Calculated properties

We ran PBEsol on Ti3NbC2N2 [No. 65] and found that its DOS near EF (about ±0.4 eV) is 0.353 states/eV per atom. We ran HSE06 on the Pb_In defect in Ti5In3 [No. 193] (substitution level 1/12) and found that its DOS near EF (about ±0.4 eV) is 0.699 states/eV per atom. We ran PBEsol on a (100) film of Cs2MoOF5 (slab thickness ca. 10 Å, Miller indices {110} in the underlying cubic lattice, Cl substitution at the outermost F positions) and found that its computed Eg is 0.82 eV. We ran HLE17 on a neutral Ta-on-Na antisite in NaLiTa2S4 [P-3m1] (72-atom cell) and found that its computed E_gap (HOMO-LUMO) is 0.264 eV. We ran r2SCAN+D3(BJ)-ATM on a sheet of TiMoSe4 [No. 8] (1-layer) and found that its E_vac − EF is 5.81 eV. When the (100) surface of Sr2Au2Al [Fdd2] (5.4 Å film) is calculated with r2SCAN, the ⟨dNN⟩ is 2.793 Å, the geometric slab thickness excluding atomic radii is 4.720 Å and the smallest interatomic separation is 2.530 Å. We ran PBEsol on the (10-11) surface of Pd3Sn4 [R-3m] (11.0 Å film) and found that its DOS near EF (about ±0.2 eV) is 0.443 states/eV per atom. We ran r2SCAN on the (001) surface plane of BaTeSe2 [No. 15] (d_slab = 3.6 Å) and found that its electron affinity (EA) is 3.21 eV.